compound  system  method  remark  result
CH<sub>3</sub>NC on Al/Ru-terminated RuAl(110)  -  rev-vdW-DF2  -  net Bader charge of the adsorbate -0.52 e; adsorption-induced work function shift Δφ for a surface area of 1.01 nm² per adsorbate -0.63 eV; largest harmonic frequency of the adsorbed species 3016 cm⁻¹
atomic I adsorbed on Ru/Si-terminated CsCl-type RuSi(110) precovered with 6.2 CO per nm²  0.97 nm² cell  rev-vdW-DF2  -  net Bader charge of the adsorbate -0.21 e; adsorption-induced work function change -0.13 eV; largest harmonic frequency of the adsorbed species 110 cm⁻¹
SiH<sub>4</sub> on F-precovered Rh(111) (11.9 F/nm²)  1.01 nm² cell  rev-vdW-DF2  it may split as it lands  net Bader charge of the adsorbate 0.38 e; adsorption-induced work function change -0.93 eV; largest harmonic frequency of the adsorbed species 2249 cm⁻¹
Si(CH<sub>3</sub>)<sub>2</sub>(OC(CF<sub>3</sub>)(CHC(CF<sub>3</sub>)(O))) adsorbed on the Cu(111) surface  -  rev-vdW-DF2  -  net Bader charge of the adsorbate -0.78 e; adsorption-induced work function shift Δφ for a surface area of 1.41 nm² per adsorbate 0.05 eV; largest harmonic frequency of the adsorbed species 3079 cm⁻¹
Me-amd adsorbed on Ru(10-15) precovered with 23.6 B per nm²  1.69 nm² cell, Me-amd: N,N'-dimethylacetamidinate  rev-vdW-DF2  the search may have missed a lower arrangement of the layer  net Bader charge of the adsorbate -0.73 e; adsorption-induced work function change -1.22 eV; largest harmonic frequency of the adsorbed species 3077 cm⁻¹
Co(CH<sub>2</sub>CHCH<sub>2</sub>) on Co/Si-terminated CoSi<sub>2</sub>(110)  -  rev-vdW-DF2  -  net Bader charge of the adsorbate -0.67 e; adsorption-induced work function shift Δφ for a surface area of 1.21 nm² per adsorbate -0.48 eV; largest harmonic frequency of the adsorbed species 3095 cm⁻¹
CO adsorbate on a bare diamond(100) slab, symmetric (2×1) dimer reconstruction  coverage 0.99 per nm², intact  r2SCAN+rVV10  a lower magnetic state wasn't used  net Bader charge of the adsorbate 0.07 e; vacuum-level change caused by the adsorbate 0.36 eV
hfac adsorbed on Ir(100)  hfac: hexafluoroacetylacetonate  rev-vdW-DF2  -  net Bader charge of the adsorbate -1.02 e; adsorption-induced work function shift Δφ for a surface area of 1.86 nm² per adsorbate 0.20 eV; largest harmonic frequency of the adsorbed species 3085 cm⁻¹
WF<sub>6</sub> adsorbed on fluorinated rutile GeO<sub>2</sub>(110) with 5.6 terminal and 5.6 bridging F per nm²  coverage 0.93 per nm², intact  r2SCAN+rVV10  -  net Bader charge of the adsorbate 0.00 e; vacuum-level change caused by the adsorbate -0.10 eV
CH<sub>3</sub>C(CH<sub>2</sub>)NCHCHN/NiAl(100) (Al-terminated)  -  rev-vdW-DF2  -  net Bader charge of the adsorbate -3.66 e; adsorption-induced work function shift Δφ for a surface area of 1.0 nm² per adsorbate -0.17 eV; largest harmonic frequency of the adsorbed species 3098 cm⁻¹
CHOH* on (CH<sub>3</sub>)<sub>3</sub>CN-precovered Mo(110), 1.7 (CH<sub>3</sub>)<sub>3</sub>CN nm⁻²  1.75 nm² cell  rev-vdW-DF2  -  net Bader charge of the adsorbate -0.79 e; adsorption-induced work function change -0.09 eV; largest harmonic frequency of the adsorbed species 3474 cm⁻¹
Al(CH<sub>3</sub>)<sub>2</sub>Cl adsorbed on the mixed aluminum/scandium-terminated (111) face of Al<sub>3</sub>Sc already covered with 8.6 chlorine atoms per square nanometer  1.16 nm² cell  rev-vdW-DF2  an adsorbed state may be short-lived  net Bader charge of the adsorbate 0.01 e; adsorption-induced work function change 0.06 eV; largest harmonic frequency of the adsorbed species 3023 cm⁻¹
EtOH adsorbed on chlorinated α-Al2O3(0001), with 5.1 terminal Cl and 5.1 bridging OH per nm²  coverage 0.73 per nm², intact  r2SCAN+rVV10  -  net Bader charge of the adsorbate 0.02 e; vacuum-level change caused by the adsorbate -0.85 eV
atomic P adsorbed on Pt(111)  -  rev-vdW-DF2  -  net Bader charge of the adsorbate 0.45 e; adsorption-induced work function shift Δφ for a surface area of 1.29 nm² per adsorbate -0.14 eV; largest harmonic frequency of the adsorbed species 364 cm⁻¹